Calculated properties

Crystal; Space group; System; Theory; Elastic strain energy [meV atom⁻¹]; Stress along the uniaxial loading direction (positive for tension) [GPa]
Cd1 Mg1 S1 Se1; R3m, rhombohedral; +1.5% uniaxial strain along [0001]; r²SCAN; 1.240; 1.039